First-principles data

| Formula | Symmetry | Case | Method | Remark | Specific surface energy [J/m2] |
|---|---|---|---|---|---|
| UNi<sub>4</sub>Pt | F-43m | (331) facet | r2SCAN meta-GGA | - | 2.29 |
| Mg2Ni2Sn | P-3m1 | (01-12) surface, no spin | r²SCAN+rVV10 | - | 1.25 |
| indium(III) fluoride (InF<sub>3</sub>) | R-3c | (01-15) facet | r²SCAN+rVV10 | perhaps lowered by a distortion | 0.73 |
| beta-MnNi | - | (111) facet | r2SCAN meta-GGA | - | 2.27 |
| CsAuP | Cmce | (010) facet | r²SCAN+rVV10 | - | 0.29 |
| hexagonal Laves phase MgIr<sub>2</sub> | - | (10-12) facet | GGA-PBEsol | - | 2.03 |
| Pd<sub>2</sub>Se<sub>3</sub> | Pbcn | (101) facet | r²SCAN+rVV10 | - | 0.72 |
| CdZn<sub>3</sub>Se<sub>4</sub> | P-43m | (310) facet | r2SCAN meta-GGA | perhaps lowered by a distortion | 0.56 |
| LaSiO<sub>3</sub>F | P-62c | (11-21) facet | r2SCAN meta-GGA | perhaps lowered by a distortion | 1.16 |
| lanthanum(III) tungstate (La<sub>2</sub>W<sub>3</sub>O<sub>12</sub>) | C2/c | (11-1) facet | r2SCAN meta-GGA | - | 0.53 |
| Cu<sub>2</sub>Te<sub>3</sub> | Pmma | (100) facet | r2SCAN meta-GGA | - | 0.25 |
| LiMg<sub>6</sub> | R-3 | (21-31) facet | r2SCAN meta-GGA | - | 0.66 |
| La<sub>3</sub>In<sub>5</sub>O<sub>12</sub> | Pm | (001) facet | r2SCAN meta-GGA | - | 1.23 |
| InAl<sub>4</sub>Sb<sub>5</sub> | Imm2 | (100) facet | r²SCAN+rVV10 | - | 0.71 |
| CrOF | Pmmn | (001) surface | r²SCAN+rVV10 | - | 0.22 |
| Ag<sub>2</sub>HgGeTe<sub>3</sub>S | Cm | (110) facet | r²SCAN+rVV10 | - | 0.37 |
| La2MgIn8 | P4/mmm | (112) surface | r2SCAN meta-GGA | - | 0.69 |
| InAlBi2 | I-42d | (102) surface | r2SCAN meta-GGA | - | 0.40 |
| Zr4Os2N | Fd-3m | (100) surface | r2SCAN meta-GGA | - | 2.33 |
| CdGaAsS | R3m | (11-20) facet | r2SCAN meta-GGA | - | 0.54 |
| Th2N2S | P-3m1 | (01-11) surface | r²SCAN+rVV10 | - | 1.09 |
| Ca<sub>7</sub>SnN<sub>6</sub> | Ibam | (001) facet | r2SCAN meta-GGA | - | 1.06 |
| Li2Pr2Cu15 | R-3m | (10-14) surface | r2SCAN meta-GGA | - | 1.38 |
| Cu<sub>2</sub>InGaTe<sub>4</sub> | I-4 | (100) facet | r²SCAN+rVV10 | - | 0.70 |